3C-silicon carbide, zinc substituting for silicon, 3C polytype, charge 0, spin 1, about C3v symmetry, nucleus: Si with 4 C at 1.84 to 1.90 Å, 3.74 Å from the atom with the most spin, mean of 3 alike / DD-PBE0 on HSE06 geometries / Voronoi spin population of the atom: 0.005 electrons
α-aluminium oxide (R-3c), defect pair of fluorine substituting for oxygen and nitrogen substituting for oxygen, charge +1, spin 1/2, about C1 symmetry, nucleus: O with 4 Al at 1.87 to 1.97 Å, 2.65 Å from the atom with the most spin / HSE06 / isotropic part of the ¹⁷O hyperfine tensor: -4.92 MHz / anisotropic part b of the ¹⁷O hyperfine interaction (A∥ = a_iso + 2b): -3.64 MHz / ¹⁷O C_Q: 2.48 MHz / quadrupolar asymmetry parameter η_Q: 0.47 / Voronoi spin population of the atom: 0.019 electrons / N_s↑ − N_s↓ in the atom's PAW sphere: 0.001 electrons
oxidation of the Ge–Si linkage in the SiGe model compound Ge(OH)F2–SiH3 with AcOOH in H2O, 3 further explicit waters, etchant at 1 mol/L, multistep oxidation / ωB97M-V/SMD//B3LYP-D4 (remark: this method missed its lab check; B3LYP-D4 and ωB97M-V disagree, so the saddle may be misplaced; ωB97M-V's barriers for Ge and SiGe are far above those from measured etch rates) / gas-phase electronic contribution to the activation free energy at 25 °C: 56.4 kJ/mol / continuum solvation contribution to the Gibbs energy of activation at 25 °C: 17.6 kJ/mol / ΔZPE term of the free-energy barrier ΔG‡ at 25 °C: -7.6 kJ/mol / thermal enthalpy part of the Gibbs energy barrier at 25 °C: -2.7 kJ/mol / −TΔS‡ at 25 °C: 4.3 kJ/mol
rearranged form of amorphous InGaZnO4 with OH, then modified (OH replaced by F: 1.7 per nm²), recoil ejection of F from the surface, kick along the outward normal to the F atom, which has 1 F-In bond to the surface and lies 0.55 Å below the highest atom, 1.16 nm² cell at 0 K / r2SCAN molecular dynamics (remark: not checked against measurements; a learned potential made the glass) / residual outward E_k of escaped F (est., E_recoil = 6.139 eV): 0.44 eV / residual outward E_k of escaped F (est., E_recoil = 7.584 eV): 1.86 eV
rutile GeO2 (P42/mnm), Co on Ge's site, net spin 2 μB at charge -1 and 3 μB at charge -2, in a metastable form at charge -1 / r2SCAN (remark: a lower electronic state was found; from an extrapolated curve; such barriers missed their lab check, and real ones can be far lower) / hole capture barrier E_b (classical, CCD, initial charge state q = -2): 0.59 eV
the reaction N2H4* → 2 NH2* on Mo(321) precovered with 1.2 PhEt per nm², 1.67 nm² cell, PhEt: ethylbenzene / RPBE//rev-vdW-DF2 / forward activation barrier from the adsorbed reactant: 0.11 eV / reverse activation energy relative to the separately adsorbed products: 3.87 eV
hydroxylated bixbyite In2O3(111), with 3.4 bridging OH per nm², Cl atom (in AlCl2; bonded to Al) of the adsorbed product of the step O-H* + AlCl3 → O-AlCl2* + HCl, coverage 0.56 per nm² / PBEsol ΔSCF on r2SCAN+rVV10 geometries (remark: not checked against measurements; the product may have lower forms) / Cl 2p3/2 core-level shift (CLS) from the line of Cl bound to Al in gas-phase AlCl3: -3.19 eV
hexagonal gallium(III) nitride, lanthanum substituting for gallium, charge +1, 1 unpaired electron, no free-carrier scattering, 1e20 defects/cm³, averaged over directions / HSE06 (partly with r2SCAN force constants) + T-matrix and Boltzmann transport (remark: the same calculation in r2SCAN missed its lab check on dopants that give free carriers; the defect's scattering is probably a little low; leaves out scattering by the defect's spin or reorientation; rough, as its electronic state depends on the k-points) / phonon thermal conductivity k_ph at 300 K for a Casimir length of 20 nm: 15.4 W/(m K) / phonon thermal conductivity k_ph at 300 K for a Casimir length of 100 nm: 30.1 W/(m K) / phonon thermal conductivity k_ph at 300 K for a Casimir length of 1000 nm: 45.9 W/(m K)
ordered inverse spinel zinc orthostannate (P4122), titanium substituting for zinc, on the 4a site with 6 O neighbours at a mean 2.13 Å / r2SCAN / nearest-neighbor Ti-O distance (charge state +2): 1.89 Å / off-center distance of the Ti dopant, charge state +2: 0.05 Å / nearest-neighbor Ti-O distance (charge state +1): 2.01 Å / off-center distance of the Ti dopant, charge state +1: 0.03 Å
gaseous CoH(cod)⁺, doublet, rearranged, cation of: (1,5-cyclooctadiene)hydridocobalt / ωB97X-D3(BJ) (remark: a ground state's spin is unsure) / energy of zero-point vibrations: 5.286 eV
a perfect crystal of fluorite NiSi2, pulled normal to (113) at 0 K with the lateral lattice held and no shear, in its smallest cell, which allows no slip, tension positive / PBEsol / σ_nn(ε = 30%): 20.7 GPa
diffusion of B along the Rh(111)–Ti(0001) coincidence boundary, matched at 16:13 surface cells, rotated by 13.9°, Ti strained by 1.6% and 1.6% / r2SCAN (remark: this method missed its lab check; an idealized interface; metastable, as the host can rebuild around the defect) / energy penalty for substitutional occupancy by B relative to its most stable state there: 1.30 eV
wurtzite-type GaN with zinc substituted on 25% and germanium on 25% of the cation sites, stress-free, one quasi-random Ga24Zn12Ge12N48 cell, uniform polarization reversal through the layered hexagonal structure / HSE06 on r2SCAN+rVV10 geometries / computed VBM–CBM gap (at the transition state): 1.6 eV
IrO2 (P42/mnm), Zn migration by the vacancy mechanism, on Ir's site, paired with a vacancy of Ir / r2SCAN (remark: a structure wasn't relaxed in its final electronic state) / zinc Bader net charge in the minimum-energy state: 1.45 e / μ(Zn) in the lowest-energy state: 0 Bohr magnetons / ground-state relaxation volume: -3.7 Å^3 / minimum Zn-O distance in the ground state: 2.01 Å
Sn substituting for Ni at the Σ3 (111)[1-10] symmetric tilt grain boundary in CsCl-type NiAl, 1.76 solute atoms per nm² / PBEsol + Landauer transport (remark: the same calculation in r2SCAN missed its lab check on pure metals' clean boundaries; may not be converged) / segregation-induced change in GB specific resistance: 0.124 fΩ m² / ASR (area-specific resistance): 0.803 fΩ m² / mean reflection coefficient for electrons: 46.6 % / conductance per area from the Landauer formula: 0.5798 ×10¹⁵ S/m²
Ga_Al near the a-Al2O3/a-InGa3Zn2O8 interface, 5.1 Å into the amorphous Al2O3 from interface 1, at a site bonded to 6 O, Fermi level at the VBM of amorphous InGa3Zn2O8, against α-Ga and fcc Al / HISS (remark: one site in one model; a hybrid's energy for a metal is a doubtful reference; not checked against measurements) / formation energy, charge state +1: 1.86 eV / formation energy, charge state 0: 3.34 eV